Calculated properties

## Cs2NaSbBr6 (Fm-3m)
r2SCAN+rVV10 results
density: 4.16 g/cm3
E_hull (compound itself excluded from the hull): 15 meV per atom
cohesion energy: 2.93 eV/atom

## Sr3Lu2O6 (R-3c, #167)
DFT (r2SCAN) results
density: 6.96 g/cm3
E_hull (compound itself excluded from the hull): 88 meV per atom
cohesion energy: 6.13 eV/atom

## BaPtAs (P6_3/mmc, #194)
DFT (r2SCAN) results
density: 8.66 g/cm3
E_hull (compound itself excluded from the hull): 26 meV per atom
cohesion energy: 4.66 eV/atom
density of states at the Fermi level: 0.78 per eV per atom

## SrRu2P2 (I4/mmm)
r2SCAN+rVV10 results
density: 6.45 g/cm3
E_hull (compound itself excluded from the hull): -203 meV per atom
cohesion energy: 5.51 eV/atom
density of states at the Fermi level: 0.30 per eV per atom

## ZnBe2Te3 (Imm2)
r2SCAN+rVV10 results
density: 5.34 g/cm3
E_hull (compound itself excluded from the hull): 9 meV per atom
cohesion energy: 3.30 eV/atom

## MgZrF6 (Fm-3m, #225)
DFT (PBE) results
density: 2.90 g/cm3
E_hull (compound itself excluded from the hull): -64 meV per atom
cohesion energy: 5.53 eV/atom

## K2CoO3 (Cmcm)
r2SCAN+U+rVV10 results
density: 2.91 g/cm3
E_hull (compound itself excluded from the hull): 38 meV per atom

## NaLi2Fe3O6 (C2/m, #12)
DFT (r2SCAN) results
density: 4.43 g/cm3
cohesion energy: 4.75 eV/atom

## Cs3SnF5 (Pc, #7)
r2SCAN+rVV10 results
density: 4.72 g/cm3
cohesion energy: 3.96 eV/atom

## LaCoBr (P-3m1, #164)
DFT (r2SCAN) results
density: 5.54 g/cm3
E_hull (compound itself excluded from the hull): 48 meV per atom
cohesion energy: 4.40 eV/atom
density of states at the Fermi level: 0.30 per eV per atom

## W5FeB4 (P4/m, #83)
DFT (PBE) results
density: 15.22 g/cm3
E_hull (compound itself excluded from the hull): 43 meV per atom
cohesion energy: 7.52 eV/atom
density of states at the Fermi level: 0.47 per eV per atom

## Cs4Fe2O5 (P321, #150)
r2SCAN+rVV10 results
density: 5.04 g/cm3
cohesion energy: 4.14 eV/atom

## Ag3ScCl6 (R-3, #148)
r2SCAN+rVV10 results
density: 4.18 g/cm3
E_hull (compound itself excluded from the hull): 19 meV per atom
cohesion energy: 3.55 eV/atom

## Sr2ScReO6 (I4/m, #87)
DFT (r2SCAN) results
density: 6.51 g/cm3
E_hull (compound itself excluded from the hull): -29 meV per atom
cohesion energy: 6.17 eV/atom

## AgGaCl5 (P-1, #2)
r2SCAN+rVV10 results
density: 2.97 g/cm3
E_hull (compound itself excluded from the hull): 24 meV per atom
cohesion energy: 2.84 eV/atom

## NaSb3O8 (P2, #3)
DFT (r2SCAN) results
density: 6.12 g/cm3
E_hull (compound itself excluded from the hull): 22 meV per atom
cohesion energy: 4.20 eV/atom

## GeP (Fm-3m, #225)
r2SCAN+rVV10 results
density: 5.09 g/cm3
E_hull (compound itself excluded from the hull): 141 meV per atom
cohesion energy: 3.68 eV/atom
density of states at the Fermi level: 0.26 per eV per atom
lab value: GeP (tetragonal high-pressure phase (distorted NaCl), quenched, I4mm): density = 4.9 g/cm³ (X-ray density)

## CdCl2-type ZnBr2 (R-3m, #166)
DFT (r2SCAN) results
density: 4.71 g/cm3
E_hull (compound itself excluded from the hull): 66 meV per atom
cohesion energy: 2.36 eV/atom
lab value: cohesive energy = 162.6 kcal/mol, or 2.35 eV per atom (CdCl2 type); ZnBr2 (I41/acd): density = 4.22 g/cm³

## MoO3 (P31m, #157)
r2SCAN+rVV10 results
density: 3.93 g/cm3
E_hull (compound itself excluded from the hull): 28 meV per atom
cohesion energy: 5.70 eV/atom
lab value: MoO3 (orthorhombic, Pnma): density = 4.69 g/cm³, cohesive energy = 2136 kJ/mol (atomization energy at 0 K)

## Ra2CoPdO4 (I4/mmm, #139)
r2SCAN+U results
density: 8.51 g/cm3
E_hull (compound itself excluded from the hull): 76 meV per atom

## Cs2NiMnCl6 (P4/mmm)
r2SCAN+U+rVV10 results
density: 3.94 g/cm3
E_hull (compound itself excluded from the hull): 39 meV per atom

## C3H6S4 (P1)
r2SCAN+D4 results
density: 1.55 g/cm3
E_hull (compound itself excluded from the hull): 109 meV per atom

## Zr5Si3 (I4/mcm, #140)
DFT (r2SCAN) results
density: 5.91 g/cm3
E_hull (compound itself excluded from the hull): 68 meV per atom
cohesion energy: 6.13 eV/atom
density of states at the Fermi level: 0.49 per eV per atom
lab value: Zr5Si3 (P63/mcm): density = 5.99 g/cm³

## MgNi8 (I4/mmm, #139)
DFT (r2SCAN) results
density: 8.25 g/cm3
E_hull (compound itself excluded from the hull): 59 meV per atom
cohesion energy: 4.32 eV/atom
density of states at the Fermi level: 1.03 per eV per atom

## LuOsBeSi2 (I-4m2, #119)
DFT (PBE) results
density: 9.35 g/cm3
cohesion energy: 5.57 eV/atom
density of states at the Fermi level: 0.76 per eV per atom

## HfFe3B2 (P6/mmm, #191)
DFT (r2SCAN) results
density: 9.64 g/cm3
E_hull (compound itself excluded from the hull): 218 meV per atom
cohesion energy: 5.77 eV/atom
density of states at the Fermi level: 0.50 per eV per atom

## LaNi3B2 (P6/mmm, #191)
DFT (PBE) results
density: 7.80 g/cm3
E_hull (compound itself excluded from the hull): 147 meV per atom
cohesion energy: 5.48 eV/atom
density of states at the Fermi level: 0.90 per eV per atom

## Ba4Mg2O3N2 (P-3m1, #164)
DFT (r2SCAN) results
density: 5.42 g/cm3
cohesion energy: 4.52 eV/atom

## Na3CuSeCl2 (P63/mmc)
r2SCAN+rVV10 results
density: 3.19 g/cm3
E_hull (compound itself excluded from the hull): 23 meV per atom
cohesion energy: 3.36 eV/atom

## DyMg (Pm-3m)
DFT (r2SCAN) results
density: 5.70 g/cm3
density of states at the Fermi level: 1.32 per eV per atom

## CmTiTa3C5 (R3m, #160)
DFT (r2SCAN) results
density: 12.64 g/cm3
E_hull (compound itself excluded from the hull): 24 meV per atom
cohesion energy: 7.72 eV/atom
density of states at the Fermi level: 0.23 per eV per atom

## Ag2ScInS4 (R-3m, #166)
DFT (r2SCAN) results
density: 5.32 g/cm3
E_hull (compound itself excluded from the hull): 33 meV per atom
cohesion energy: 3.97 eV/atom